Computed values

According to DFT-PBE, Co2CuO3 (No. 139) (remark: not the ground state) has a net spin moment of 0.9 μB per atom.
According to DFT-PBEsol, MnCs2S2 (No. 72) (uniaxial [001] strain of +0.75%) has a net spin moment of 1.0 μB per atom.